Simulation summary

SCAN gives HfNTi (Cmmm, #65) (-1.5% uniaxial strain along [100], other dimensions held) a density of states within about 0.2 eV of the Fermi level of 0.432 states/eV per atom.